Calculated properties

[WC] MgZnTe2O8 (space group P2), using the MgZnW2O8 cell parameters: calculated smallest direct gap = 1.336 eV
[PBE0] Cu2HgTiS4 (copper mercury titanium sulfide) (space group I-42m): calculated smallest direct gap = 2.178 eV
[SevenNet-l3i5 (machine-learned potential)] Ti-Co-Pt compound Ti5Co4Pt (space group P4/mmm): average volume per atom = 13.7 Å³/atom
[DFT (r2SCAN)] Hf2IrSi2 (hafnium iridium silicide) (space group C2/m), pressure: 8 GPa: length of lattice vector a = 9.906 Å, length of lattice vector b = 3.913 Å, c = 9.258 Å, theoretical density = 12.74 g cm⁻³, average nearest-neighbor distance = 2.484 Å, minimum first-shell distance around Hf = 2.647 Å